{"compound": "LaNiPdGa", "space_group": "R3m", "method": "DFT (r2SCAN)", "nearest neighbours (Ni–Ga) [Å]": 2.49, "nearest neighbours (Pd–Ga) [Å]": 2.57, "nearest neighbours (La–Ni) [Å]": 2.97}
{"compound": "K2LiGaAs2", "space_group": "Cmce", "method": "DFT (r2SCAN)", "nearest neighbours (Ga–As) [Å]": 2.54, "nearest neighbours (Li–As) [Å]": 2.66, "nearest neighbours (K–As) [Å]": 3.30}
{"compound": "AgSiF5", "space_group": "C2/c", "method": "DFT (r2SCAN)", "nearest neighbours (Si–F) [Å]": 1.65, "nearest neighbours (Ag–F) [Å]": 2.38}
{"compound": "LiLaS2", "space_group": "P21/c", "method": "DFT (r2SCAN)", "nearest neighbours (Li–S) [Å]": 2.35, "nearest neighbours (La–S) [Å]": 2.89}
{"compound": "Y6SbAs2P3", "space_group": "C2/m", "method": "DFT (r2SCAN)", "nearest neighbours (Y–P) [Å]": 2.81, "nearest neighbours (Y–As) [Å]": 2.91, "nearest neighbours (Y–Sb) [Å]": 3.01}
{"compound": "La8RhPd5", "space_group": "I-4", "method": "DFT (r2SCAN)", "nearest neighbours (La–Rh) [Å]": 2.82, "nearest neighbours (La–Pd) [Å]": 2.91}
{"compound": "Rh2CoSn", "space_group": "I4/mmm", "method": "DFT (r2SCAN)", "nearest neighbours (Rh–Co) [Å]": 2.67, "nearest neighbours (Rh–Sn) [Å]": 2.67}
{"compound": "SrAl2B28", "space_group": "P1", "method": "DFT (r2SCAN)", "nearest neighbours (B–B) [Å]": 1.73, "nearest neighbours (Al–B) [Å]": 2.03, "nearest neighbours (Sr–B) [Å]": 2.53}
{"compound": "Y2CoNiC", "space_group": "P4/mmm", "method": "DFT (r2SCAN)", "nearest neighbours (Co–C) [Å]": 1.78, "nearest neighbours (Y–C) [Å]": 2.46, "nearest neighbours (Y–Ni) [Å]": 3.03}
{"compound": "K2LiTaSe4", "space_group": "Fddd", "method": "r2SCAN+rVV10", "nearest neighbours (Ta–Se) [Å]": 2.39, "nearest neighbours (Li–Se) [Å]": 2.56, "nearest neighbours (K–Se) [Å]": 3.46}
{"compound": "tribasic lead sulfate (Pb4O2(SO4)(OH)2)", "method": "r2SCAN+rVV10", "nearest neighbours (H–O) [Å]": 0.97, "nearest neighbours (S–O) [Å]": 1.48, "nearest neighbours (Pb–O) [Å]": 2.25}
{"compound": "Pr5Mg41", "space_group": "I4/m", "method": "DFT (r2SCAN)", "nearest neighbours (Mg–Mg) [Å]": 2.87, "nearest neighbours (Pr–Mg) [Å]": 3.41}
{"compound": "CaYAuIn", "space_group": "P4mm", "method": "DFT (r2SCAN)", "nearest neighbours (Y–Au) [Å]": 3.03, "nearest neighbours (Ca–Au) [Å]": 3.20, "nearest neighbours (Y–In) [Å]": 3.30}
{"compound": "ScTiFe4", "space_group": "F-43m", "method": "DFT (r2SCAN)", "nearest neighbours (Fe–Fe) [Å]": 2.45, "nearest neighbours (Sc–Fe) [Å]": 2.88, "nearest neighbours (Ti–Fe) [Å]": 2.88}
{"compound": "C14H14N2O6Sn", "space_group": "C2/c", "method": "r2SCAN+rVV10", "nearest neighbours (H–O) [Å]": 1.01, "nearest neighbours (H–C) [Å]": 1.08, "nearest neighbours (C–O) [Å]": 1.25, "nearest neighbours (N–C) [Å]": 1.33, "nearest neighbours (Sn–C) [Å]": 2.11}
{"compound": "MgZrAl", "space_group": "P-62m", "method": "DFT (r2SCAN)", "nearest neighbours (Mg–Al) [Å]": 2.80, "nearest neighbours (Zr–Al) [Å]": 2.97}
{"compound": "IrAuZn2", "space_group": "P4/mmm", "method": "DFT (r2SCAN)", "nearest neighbours (Au–Zn) [Å]": 2.68, "nearest neighbours (Ir–Zn) [Å]": 2.68}
{"compound": "AcURu2", "space_group": "R-3m", "method": "DFT (r2SCAN)", "nearest neighbours (U–Ru) [Å]": 2.59, "nearest neighbours (Ac–Ru) [Å]": 3.46}
{"compound": "SrMgGa3", "space_group": "Cmcm", "method": "DFT (r2SCAN)", "nearest neighbours (Ga–Ga) [Å]": 2.47, "nearest neighbours (Mg–Ga) [Å]": 2.72, "nearest neighbours (Sr–Ga) [Å]": 3.34}
{"compound": "Mg3Pd12Al", "space_group": "P4/mmm", "method": "DFT (r2SCAN)", "nearest neighbours (Pd–Al) [Å]": 2.71, "nearest neighbours (Pd–Pd) [Å]": 2.71, "nearest neighbours (Mg–Pd) [Å]": 2.77}
{"compound": "Ba2Pu2O7", "space_group": "Imma", "method": "r2SCAN+U", "nearest neighbours (Pu–O) [Å]": 2.03, "nearest neighbours (Ba–O) [Å]": 2.56}
{"compound": "LiHgRhF6", "space_group": "P-31c", "method": "DFT (r2SCAN)", "nearest neighbours (Rh–F) [Å]": 1.98, "nearest neighbours (Li–F) [Å]": 2.01, "nearest neighbours (Hg–F) [Å]": 2.31}
{"compound": "Na2AgSbI6", "space_group": "R3", "method": "r2SCAN+rVV10", "nearest neighbours (Ag–I) [Å]": 2.98, "nearest neighbours (Sb–I) [Å]": 3.02, "nearest neighbours (Na–I) [Å]": 3.12}
{"compound": "HfNi2Si3", "space_group": "I4/mmm", "method": "DFT (r2SCAN)", "nearest neighbours (Ni–Si) [Å]": 2.21, "nearest neighbours (Hf–Si) [Å]": 2.86}